DFT results

Calculations on the (100) surface of Mn4GaAl in Cmmm (5.8 Å film) with DFT-r2SCAN yield an average DOS within approximately ±0.2 eV of the Fermi level of 0.486 states/eV per atom and a highest spin magnetic moment among all atomic sites of 3.719 Bohr magnetons. Calculations on Ag7 La2 Zn1 in Amm2, #38 with DFT-PBEsol yield a formation energy per atom of -0.1 eV atom⁻¹.